Compound & Symmetry & System & Method & Remark & Result \\
\hline
CaCoRuGe2 & I-4m2 & uniaxial strain ε = +1.6% along [001] & r²SCAN & - & volume 17.2 Å³ per atom \\
RePd12 & Im-3 & - & GGA-PBEsol & without LO-TO splitting & top optical phonon 235 cm⁻¹ \\
SnGe2Si3N8 & Pm & - & HSE06@PBE & - & computed smallest direct gap 4.029 eV \\
Cd2HgZn2Te5 & R3m & ordered R3m structure with 30% unlike-atom pairs & GGA-PBEsol & doubtful: the gap is so narrow that the bands may be inverted & hole mass (harmonic mean over directions) 0.095 m_e \\
YZr7 & Immm & - & MACE-MPA-0 (machine-learned potential) & - & bulk modulus 78 GPa \\
indium bismuthide (InBi) & P-6m2 & under uniaxial strain of +2% in the [0001] direction, other dimensions fixed & PET-OMAD-S (machine-learned potential) & doubtful: it relaxed to a cell whose proportions differ from the given one's by over 8% & energy relative to the unstrained cell 2.131 meV/atom; uniaxial stress, positive in tension 1.179 GPa \\
tricopper antimonide (Cu3Sb) & Pm-3m & - & revTPSS & - & density of states within about 0.2 eV of the Fermi level 0.276 states/eV per atom; mean Fermi velocity 9.979 10⁵ m/s \\
Pb2Sn3HgTe6 & C2/m & uniaxial strain ε = -0.8% along [010] & r²SCAN & - & density of states within about 0.4 eV of the Fermi level 0.288 states/eV per atom; uniaxial stress, positive in tension -0.397 GPa \\